DFT results

mercury(II) tetrathiocyanatocobaltate(II) (space group I-4); r²SCAN and HSE06; ν of the strongest IR band: 2166 cm-1; integrated molar absorption coefficient of the strongest IR band: 4997 km/mol; total infrared intensity: 6612 km/mol; highest polar longitudinal optical phonon frequency: 2193 cm-1
BaAu2 (space group P6/mmm); PBEsol+SOC; electrical resistivity at 300 K: 20.0 μΩ·cm